Calculated properties

* Ba$_2$GeSb$_4$S$_{10}$ [#135], arsenic at the germanium position: r2SCAN+rVV10 with HSE06 band edges ZPL energy for electron capture by the 0 charge state 0.93 eV, d$_{FC}$ (electron capture, initial charge state 0) 0.70 eV, avg. phonon energy (e⁻ capture at q = 0) 24 meV, lower bound on the electron–phonon coupling strength (Huang–Rhys S) for electron capture at defect charge 0 29.5, classical energy barrier to non-radiative electron capture by the defect in charge state 0 0.02 eV
* Li$_2$Mg$_2$(SO$_4$)$_3$ [#60], oxygen-site vacancy, Wyckoff 8d, x = 0.18, y = 0.17, z = 0.74: r2SCAN with HSE06 band edges (remark: further charges may be stable) ZPL energy for electron capture by the +1 charge state 6.12 eV, d$_{FC}$ (electron capture, initial charge state +1) 2.07 eV, avg. phonon energy (e⁻ capture at q = +1) 92 meV, lower bound on the electron–phonon coupling strength (Huang–Rhys S) for electron capture at defect charge +1 22.4, classical energy barrier to non-radiative electron capture by the defect in charge state +1 1.98 eV, peak photon energy emitted if electron capture by the +1 charge state is radiative 4.05 eV